initially bare Si(100), with buckled dimers (p(2×2)), then modified (added HBr: 0.8 per nm²), recoil ejection of SiH from the surface, kick along the outward normal to the group SiH as a whole, which has 3 Si-Si bonds to the surface and whose Si lies 2.02 Å below the highest atom, 1.18 nm² cell at 0 K by HSE06 on r²SCAN geometries (remark: the same calculation in r2SCAN missed its lab check on differences between elements' cohesive energies) → E_removal (neutral SiH to infinite separation, unrelaxed) 6.91 eV
rearranged form of amorphous HfO2 with F, then modified (O replaced by 2 F: 3.3 per nm²), recoil ejection of HfF5 from the surface, kick along the outward normal to the group HfF5 as a whole with ligands that it shared with its neighbours, which has 1 Hf-O, 1 Hf-F and 4 F-Hf bonds to the surface and whose Hf lies 2.21 Å below the highest atom, 1.19 nm² cell at 0 K by r²SCAN+rVV10 on r²SCAN geometries (remark: not checked against measurements; a learned potential made the glass) → E_removal (neutral HfF5 to infinite separation, unrelaxed) 15.12 eV
initially adsorbate-free Mo(110) slab with N added at an areal density of 4.8 nm⁻², recoil ejection of Mo from the surface, kick along the outward normal to the Mo atom, which has 10 Mo-Mo and 2 Mo-N bonds to the surface and lies 0.94 Å below the highest atom, 0.84 nm² cell at 0 K by r²SCAN+rVV10 on r²SCAN geometries (remark: the same calculation in r2SCAN missed its lab check on differences between elements' cohesive energies) → vertical dissociation energy for removing a neutral molybdenum atom at fixed geometry 8.97 eV